First-principles data

Q: What does r²SCAN give for Sc on Si's site in TiSi [Pnma]?
A: The QTAIM atomic charge q(Sc) is 0.97 e, the atomic magnetic moment of scandium is 0 Bohr magnetons, the Ω_rel is 11.0 Å³, the nearest Sc–Si separation is 2.58 Å and the nearest Sc–Ti separation is 2.59 Å.

Task: estimate the r²SCAN result for a V_{O}-H_{i} pair in bixbyite scandium oxide (charge -1, atom: Sc with 1 H at 2.01 Å and 5 O at 2.08 to 2.23 Å, 2.0 Å from the defect) (remark: leaves out electrons in basins with no nucleus).
Answer: ground-state Bader charge of Sc 1.87 e and change in Sc Bader charge relative to the perfect crystal -0.20 e

Task: estimate the r²SCAN result for ScN [Fm-3m].
Answer: Bader charge of Sc on the site beside 6 N 1.87 e and Bader charge of N on the site beside 6 Sc -1.87 e

Task: estimate the r²SCAN result for a Sc_{Al}-Sc_{Al} pair in wurtzite aluminum nitride [No. 186] (charge 0, atom: Sc with 5 N at 2.04 to 2.88 Å, part of the defect).
Answer: ground-state Bader charge of Sc 1.84 e